Calculations on monoclinic In<sub>3</sub>BAs<sub>3</sub>Sb (space group #6) with PBEsol yield a K<sub>0</sub> of 57 GPa. Calculations on orthorhombic Ag<sub>2</sub>AuZr (space group #25) with PET-MAD-S 1.6 (machine-learned potential) (remark: doubtful: it relaxed to a cell whose proportions differ from the given one's by over 8%) yield a K<sub>0</sub> of 107 GPa. With PBEsol, we obtain for hexagonal Al<sub>3</sub>RhIr<sub>2</sub>Mg<sub>3</sub> (space group #189) a K<sub>0</sub> of 133 GPa. With MACE-MPA-0 (machine-learned potential), we obtain for HfTiMo6 (space group Cmmm) a K<sub>0</sub> of 238 GPa.